Relaxed structures from a DFT study of a Si vacancy near the interface of HfO2/SiO2 on Si(110)

They can include metastable forms and reference structures, such as a clean host or a free molecule. Learned potentials proposed many of the starting structures, and made any amorphous part.

A periodic cell (H8Hf68O260Si243, charge +2), relaxed in HSE06:
579
Lattice="10.8885 11.549 0 -10.8885 11.549 0 -0.6497 0.8591 35.8661" pbc="T T T"
Si 2.489 5.881 0.042
Si 6.755 8.03 0.236
Si -8.328 9.882 0.246
Si 2.563 9.913 0.21
Si 2.414 17.427 0.172
Si -2.804 6.007 0.34
Si 1.243 7.939 0.288
Si -4.128 7.977 0.301
Si -4.095 15.535 0.334
Si -2.846 17.583 0.284
Si 1.184 19.482 0.32
Si -2.966 10.052 0.351
Si 7.949 10.108 0.378
Si 6.803 15.548 0.408
Si -4.386 11.947 0.542
Si -2.766 13.599 0.538
Si -8.277 13.703 0.488
Si 2.625 13.723 0.485
Si 1.128 15.515 0.545
Si 1.213 4.012 0.643
Si -9.633 11.796 0.586
Si 1.255 11.822 0.552
Si 6.574 12.005 0.587
Si 8.214 13.684 0.598
Si 4.352 5.975 1.618
Si 3.933 17.529 2.091
Si -5.567 7.919 2.199
Si -0.137 7.92 2.249
Si 5.373 7.999 2.189
Si -6.996 9.807 2.231
Si 3.893 9.844 2.191
Si -1.485 5.98 2.338
Si -1.539 9.898 2.291
Si -5.488 15.567 2.309
Si 5.369 15.642 2.305
Si -1.538 17.558 2.285
Si -0.144 19.495 2.294
Si -1.537 21.432 2.307
Si -5.7 11.758 2.422
Si -0.098 11.753 2.448
Si 5.211 11.792 2.426
Si -6.963 13.727 2.407
Si -1.437 13.679 2.436
Si 3.946 13.752 2.405
Si -0.176 15.633 2.45
Si -0.093 0.217 2.484
Si -1.302 2.224 2.507
Si 0.06 4.21 2.647
Si 2.601 17.558 4.122
Si -2.862 6.009 4.238
Si -4.264 7.896 4.178
Si 6.61 7.882 4.192
Si -8.308 9.825 4.212
Si -2.883 9.807 4.221
Si 2.622 9.845 4.201
Si 7.992 9.815 4.234
Si -2.865 17.556 4.217
Si 1.198 19.466 4.224
Si 0.957 8.232 4.266
Si -4.239 11.737 4.256
Si -9.623 11.782 4.336
Si 1.233 11.773 4.318
Si 6.674 11.761 4.258
Si -2.895 13.67 4.272
Si 2.556 13.735 4.288
Si 8.035 13.705 4.272
Si -8.305 13.771 4.335
Si -4.208 15.637 4.267
Si 6.677 15.633 4.251
Si 1.208 15.662 4.319
Si 1.497 4.315 4.595
Si 3.625 5.777 6.004
Si 5.097 7.758 6.005
Si -5.603 7.877 6.111
Si -6.952 9.793 6.142
Si 3.941 9.801 6.145
Si -5.656 15.586 6.128
Si 5.293 15.608 6.149
Si 3.916 17.519 6.104
Si -1.494 2.143 6.198
Si -1.541 5.967 6.178
Si -0.186 7.883 6.246
Si -1.548 9.844 6.164
Si -5.587 11.702 6.171
Si 5.296 11.747 6.153
Si 10.726 11.746 6.179
Si -0.165 11.753 6.181
Si -6.927 13.626 6.203
Si -1.524 13.691 6.192
Si 3.939 13.68 6.174
Si -0.164 15.626 6.228
Si -1.528 17.545 6.152
Si -0.146 19.45 6.158
Si -1.533 21.359 6.157
Si -0.123 4.087 6.295
Si 6.503 7.827 7.96
Si -4.286 7.88 8.047
Si 7.911 9.765 8.03
Si 1.225 11.75 8.046
Si -2.93 17.529 8.033
Si 2.53 5.923 8.104
Si -2.911 5.975 8.078
Si 1.241 7.902 8.108
Si -8.307 9.813 8.077
Si -2.919 9.794 8.098
Si 2.579 9.829 8.076
Si -9.67 11.729 8.05
Si -4.251 11.742 8.087
Si 6.633 11.749 8.073
Si -8.321 13.663 8.103
Si -2.908 13.682 8.105
Si 2.573 13.685 8.086
Si 8.008 13.682 8.119
Si -4.284 15.607 8.059
Si 1.206 15.602 8.148
Si 6.631 15.591 8.08
Si 2.578 17.512 8.072
Si 1.224 19.447 8.07
Si 1.18 4.018 8.24
Si -1.481 5.985 9.932
Si 5.223 7.873 9.937
Si -0.207 11.73 9.871
Si -1.498 17.543 9.898
Si -0.229 23.248 9.863
Si -1.506 2.1 10.041
Si 3.906 5.918 10.044
Si -5.651 7.879 9.965
Si -0.149 7.908 9.995
Si -6.988 9.816 10.042
Si -1.537 9.811 9.995
Si 3.905 9.824 10.037
Si -5.627 11.738 9.996
Si 5.26 11.752 9.982
Si -7.004 13.668 10.044
Si -1.501 13.675 10.014
Si 3.885 13.683 10.035
Si -5.598 15.564 10.009
Si 5.298 15.573 10.017
Si 3.906 17.475 10.039
Si -0.158 19.457 9.964
Si -1.587 21.331 9.953
Si -0.195 4.047 10.139
Si -0.177 15.621 10.067
Si -9.798 11.709 11.747
Si -2.814 5.994 11.814
Si -4.194 7.873 11.786
Si 6.684 7.869 11.76
Si 1.108 11.73 11.753
Si -4.043 15.564 11.798
Si 6.846 15.565 11.809
Si -2.818 17.542 11.79
Si 1.238 7.858 11.89
Si -2.863 9.816 11.949
Si 8.012 9.812 11.932
Si -4.225 11.76 11.864
Si 6.647 11.756 11.862
Si -8.547 13.696 11.856
Si 2.349 13.716 11.851
Si 1.223 19.406 11.872
Si 2.527 5.925 11.995
Si -8.389 9.832 11.969
Si 2.505 9.84 11.967
Si -2.793 13.601 11.979
Si 8.081 13.592 11.995
Si 2.528 17.483 11.987
Si 1.01 15.617 12.124
Si 1.017 4.054 12.164
Si -5.534 15.639 13.515
Si 5.355 15.648 13.524
Si -5.752 11.975 13.606
Si 5.127 11.979 13.608
Si -7.07 13.88 13.593
Si 3.819 13.892 13.595
Si -5.519 8.004 13.679
Si 5.367 8.002 13.664
Si -6.809 9.914 13.74
Si 4.082 9.915 13.744
Si -0.146 11.71 13.7
Si -0.154 23.254 13.7
Si -1.619 5.985 13.814
Si 4.065 5.999 13.796
Si -0.088 7.771 13.795
Si -1.403 9.681 13.846
Si -1.63 17.537 13.795
Si 4.058 17.553 13.798
Si -0.097 19.321 13.78
Si -1.415 21.228 13.833
Si -1.687 1.889 14.118
Si -1.681 13.443 14.11
Si -0.467 15.536 14.146
Si -0.462 3.979 14.165
O -9.676 11.862 14.655
O 1.22 11.87 14.656
H -2.611 6.199 14.902
O -4.542 8.338 14.948
O 6.353 8.334 14.928
H -5.043 12.226 14.861
H 5.853 12.236 14.852
H -2.628 17.746 14.88
O -7.61 14.328 15.113
O 3.276 14.336 15.115
O 0.826 7.782 15.187
O -5.269 15.491 15.176
O 5.617 15.503 15.185
O 0.814 19.335 15.175
O 3.504 5.466 15.278
O -2.149 9.322 15.272
O 3.497 17.023 15.281
O -2.154 20.873 15.264
O -7.049 9.691 15.359
O 3.843 9.674 15.361
O -2.659 13.021 15.386
O 8.225 13.017 15.395
O 0.227 15.779 15.642
O 0.234 4.219 15.658
Si -6.788 15.572 15.837
Si 4.096 15.581 15.841
Si -3.626 9.228 15.933
Si 7.257 9.223 15.925
O -4.043 10.791 16.095
O 6.836 10.785 16.092
Si -9.651 11.527 16.227
Si 1.249 11.528 16.226
O 0.43 10.141 16.34
O 0.417 21.69 16.344
Si 0.911 8.613 16.563
Si -3.275 12.13 16.625
Si 7.606 12.122 16.628
Si 0.902 20.162 16.554
Si -7.464 9.896 16.887
Si 3.432 9.894 16.89
O -8.207 11.338 16.906
O 2.696 11.338 16.898
O -10.394 12.685 17.003
O 0.505 12.681 17.008
Si -0.145 4.493 17.198
O 2.401 8.67 17.184
Si -0.149 16.043 17.185
O 2.395 20.217 17.171
O -1.5 5.373 17.348
O -3.715 8.49 17.345
O 7.164 8.483 17.335
O -1.507 16.918 17.341
O -6.846 15.46 17.42
O 4.04 15.465 17.423
O -4.355 12.964 17.517
O 6.528 12.956 17.523
O -2.098 11.647 17.624
O 8.783 11.636 17.625
O -0.072 8.036 17.673
O -0.075 19.578 17.667
O -0.477 3.154 18.027
O 1.044 5.253 17.986
O -0.475 14.701 18.012
O 1.037 16.803 17.979
O -6.384 9.91 18.086
O 4.511 9.913 18.09
Si 0.474 1.918 18.393
Si 0.477 13.471 18.392
O -3.842 5.889 18.634
O -3.847 17.435 18.631
Si -2.255 5.753 18.703
Si -2.26 17.298 18.698
O -8.959 13.853 18.997
O 1.931 13.859 18.999
Si -4.373 13.354 19.1
Si 6.514 13.351 19.105
O -1.915 18.874 19.146
O -1.91 7.327 19.154
Hf -4.038 7.937 19.182
Si -0.416 8.004 19.231
Hf -4.042 19.483 19.175
Si -0.419 19.549 19.224
O -3.587 14.72 19.329
O 7.3 14.719 19.331
Hf -7.241 15.264 19.342
Hf 3.649 15.266 19.345
Hf -1.768 11.136 19.486
Hf 9.117 11.13 19.487
O -0.109 1.003 19.629
Si 1.242 5.545 19.59
Si -6.665 9.485 19.649
O -0.108 12.56 19.63
Si 1.237 17.09 19.584
O -6.116 7.911 19.663
O 4.769 7.91 19.66
Si 4.222 9.484 19.651
O -5.879 13.606 19.74
O 5.008 13.605 19.746
O 2.827 5.57 19.816
O 2.821 17.115 19.811
O -3.169 9.627 19.869
O 7.714 9.623 19.866
O 0.587 6.989 19.972
O -0.514 9.443 19.96
O -3.621 12.166 19.956
O 7.266 12.164 19.962
O 0.581 18.533 19.967
O -0.518 20.986 19.957
O -1.9 4.983 20.081
O -8.153 9.805 20.13
O 2.734 9.806 20.129
O -1.903 16.535 20.078
O 0.568 4.376 20.467
O 0.562 15.923 20.463
O -5.877 16.33 20.497
O 5.013 16.335 20.5
Hf -3.899 4.552 20.719
O -5.646 10.134 20.715
O 5.238 10.129 20.723
Hf -3.9 16.101 20.718
O -4.189 6.724 21.005
O -4.194 18.272 21.003
Hf -9.277 13.001 21.06
Hf 1.612 13.005 21.063
O -7.892 14.492 21.118
O 2.998 14.495 21.122
Hf 4.486 6.644 21.413
Hf 4.49 18.197 21.418
O -1.854 11.293 21.522
O 9.033 11.285 21.523
Hf -3.972 10.767 21.591
Hf 6.914 10.762 21.594
O -7.715 12.029 21.793
O 3.173 12.031 21.796
Hf -0.796 4.656 21.92
Hf -0.797 16.216 21.918
O 3.091 7.97 22.022
O -10.168 11.198 21.98
O 0.721 11.2 21.981
Hf -6.298 13.65 21.968
Hf 4.59 13.651 21.974
O 3.092 19.52 22.024
O -1.343 7.458 22.091
Hf -8.404 9.996 22.141
Hf 2.485 9.998 22.141
O -4.5 14.611 22.055
O 6.39 14.611 22.055
O -1.347 18.995 22.092
Hf -0.894 9.44 22.227
Hf -0.898 20.979 22.225
O -2.812 5.032 22.513
O -2.818 16.58 22.513
O -3.098 9.214 22.584
O -5.229 12.009 22.62
O 5.659 12.006 22.621
O -3.099 20.757 22.584
O -1.446 2.877 22.694
O -1.444 14.437 22.696
O 1.009 2.157 22.807
O 3.396 5.579 22.784
Hf -3.151 7.128 22.802
O 1.01 13.708 22.81
O 3.397 17.131 22.786
Hf -3.157 18.672 22.806
O 0.948 8.784 22.939
O 0.946 20.33 22.936
O 0.512 5.553 22.982
O 0.517 17.102 22.982
O -5.282 7.396 23.096
O 5.603 7.392 23.098
Hf -0.753 12.434 23.23
Hf 10.136 12.426 23.229
Hf 1.778 6.977 23.443
Hf 1.78 18.527 23.447
O -7.131 14.442 23.706
O 3.754 14.448 23.71
Hf 7.574 14.448 23.745
Hf -3.314 14.456 23.747
O -7.103 10.018 23.757
O 3.782 10.016 23.761
O -1.099 10.498 23.887
O -2.658 12.53 23.878
O 8.231 12.521 23.881
O -1.098 22.039 23.884
O -4.908 16.232 24.449
O 5.977 16.234 24.445
Hf -6.874 16.388 24.518
Hf 4.012 16.392 24.523
Hf -6.01 8.489 24.614
Hf 4.876 8.485 24.615
O -4.607 10.122 24.627
O 6.279 10.118 24.624
Hf -5.921 11.675 24.565
Hf 4.966 11.672 24.567
O -2.556 6.728 24.745
Hf -8.979 13.846 24.717
Hf 1.908 13.852 24.722
O 3.33 7.102 24.83
O -4.835 13.418 24.804
O 6.048 13.418 24.797
O -2.557 18.271 24.75
O 3.332 18.656 24.831
O -10.691 12.698 24.998
O 0.194 12.709 25.001
O -7.759 12.327 25.242
O 3.13 12.332 25.245
O 2.094 4.277 25.257
O 2.089 15.831 25.261
O 0.688 6.81 25.355
Hf -2.612 10.539 25.404
Hf 8.275 10.535 25.399
O 0.687 18.356 25.359
O -2.943 3.517 25.642
O -2.938 15.066 25.646
Hf -3.742 5.447 26.001
O -5.026 7.084 25.994
O -1.192 9.209 25.994
Hf -3.74 16.991 26.01
O -5.026 18.631 25.997
O -1.195 20.755 25.993
Hf -1.091 7.334 26.108
Hf -1.093 18.881 26.113
O -1.997 12.027 26.467
O 8.894 12.016 26.469
O 3.9 5.409 26.648
O -6.386 9.224 26.587
O 4.501 9.222 26.591
O -5.647 11.799 26.626
O 5.247 11.803 26.629
Hf -4.436 13.887 26.743
Hf 6.44 13.9 26.736
O 3.895 16.962 26.652
Hf 1.761 5.682 26.786
Hf 1.758 17.233 26.794
O -9.285 13.6 26.865
O 1.601 13.607 26.873
Hf -10.988 12.065 27.036
Hf -0.102 12.081 27.039
O -3.523 9.86 27.078
O 7.359 9.85 27.069
O -6.473 14.104 27.206
O 4.407 14.115 27.203
O -2.303 6.137 27.316
O -2.303 17.686 27.326
O -9.157 10.834 27.366
O 1.729 10.842 27.354
Hf -7.639 12.347 27.392
Hf 3.249 12.355 27.391
O -4.651 15.815 27.41
O 6.228 15.829 27.4
Hf -6.43 7.336 27.455
Hf 4.458 7.333 27.457
O 0.147 4.684 27.552
O 2.444 7.543 27.603
O 0.147 16.235 27.57
O 2.445 19.095 27.607
Hf -5.178 10.208 27.9
Hf 5.711 10.204 27.902
O -0.132 7.428 27.978
O -0.13 18.975 27.984
Hf 1.119 9.052 28.246
Hf 1.122 20.593 28.267
Hf -6.49 15.733 28.412
Hf 4.4 15.741 28.42
O -0.416 1.755 28.471
O 2.46 4.562 28.461
O -0.492 10.467 28.486
O -4.053 13.144 28.507
O 6.823 13.196 28.511
O -0.42 13.318 28.475
O 2.461 16.115 28.469
O -0.491 22.007 28.491
Hf 1.042 3.049 28.662
Hf 1.041 14.608 28.68
O -5.548 8.508 28.93
O 5.341 8.503 28.939
Hf -1.115 5.681 28.957
O -6.609 11.43 29.003
O 4.285 11.438 29
Hf -1.113 17.235 28.972
O -5.981 17.609 29.029
O 4.907 17.617 29.032
O -8.254 13.388 29.247
O 2.635 13.393 29.251
O -2.627 4.625 29.715
O -2.821 11.288 29.711
O 8.041 11.301 29.656
O -2.626 16.18 29.729
Si -1.386 22.195 29.836
Si -1.346 10.659 29.856
Si -3.572 12.698 29.969
Si 7.312 12.713 29.957
O 0.189 4.328 30.107
O 1.763 9.016 30.051
O 0.198 15.89 30.136
O 1.748 20.524 30.078
O -6.212 14.842 30.322
O 4.671 14.854 30.338
O -1.691 20.73 30.344
O -1.591 9.199 30.407
O -1.16 6.74 30.639
Hf -5.517 7.243 30.624
Hf 5.357 7.226 30.627
Hf -6.788 12.685 30.564
Hf 4.107 12.695 30.558
O -2.561 13.748 30.637
O 8.34 13.743 30.631
O -1.157 18.3 30.65
O -0.433 11.519 30.872
O -4.865 12.457 30.9
O 6.028 12.466 30.898
O -0.498 23.03 30.893
O -3.656 7.608 31.024
Si -2.709 3.748 31.055
Si -2.715 15.301 31.067
O -3.673 19.103 31.064
Si -2.089 7.911 31.208
Si -2.111 19.457 31.207
O -6.888 8.405 31.383
O 3.983 8.385 31.388
Si 2.393 8.515 31.462
Si 2.41 20.051 31.49
O 0.435 2.308 31.64
Si 0.051 3.886 31.669
O 0.444 13.884 31.683
Si 0.053 15.463 31.705
Si -5.694 15.604 31.705
Si 5.208 15.617 31.715
O -6.064 17.147 31.707
O 4.858 17.165 31.709
O 1.738 7.079 31.843
O -4.099 15.465 31.878
O 6.803 15.463 31.872
O 1.803 18.609 31.915
O -1.49 4.084 32.096
O -7.604 11.804 32.123
O 3.29 11.802 32.109
Si -11.115 12.452 32.13
Si -0.205 12.465 32.136
O -1.499 15.637 32.111
O 1.111 4.661 32.614
O 2.005 9.524 32.657
O 1.097 16.231 32.673
O 2.013 21.071 32.67
O -1.888 8.285 32.777
O -6.448 14.677 32.834
O -1.888 19.889 32.758
O -1.594 12.666 32.942
O 4.471 14.708 32.864
O 9.296 12.708 32.959
Si 1.291 6.197 33.098
Si -8.608 11.042 33.127
Si 2.289 11.043 33.112
O -10.039 11.782 33.117
O 0.863 11.791 33.134
Si 1.302 17.763 33.177
O -0.137 6.602 33.719
O -0.152 18.2 33.705
Si -1.28 7.656 34.098
Si -1.291 19.252 34.084
O 2.328 6.411 34.357
Si -6.516 14.625 34.448
Si -1.912 12.725 34.508
Si 9.002 12.761 34.53
Si 4.425 14.675 34.481
O 2.291 17.972 34.476
O -8.139 10.963 34.699
O 2.778 10.962 34.679
O -2.418 6.878 34.939
H 5.186 8.871 34.926
O -2.684 11.355 34.929
O 8.215 11.397 34.944
O -2.743 14.055 34.941
O -2.45 18.458 34.896
H -5.647 8.771 34.956
O -0.597 8.815 35.013
O -5.837 13.263 35.024
O 8.207 14.103 34.994
O -8.049 14.648 34.959
O 2.886 14.659 34.979
O -5.755 15.974 34.97
O 5.178 16.024 34.997
O -0.636 20.405 35.016
O 5.139 13.334 35.068
O -0.503 12.855 35.25
O -0.466 1.299 35.253
H -0.469 16.179 35.28
H -0.508 4.74 35.483
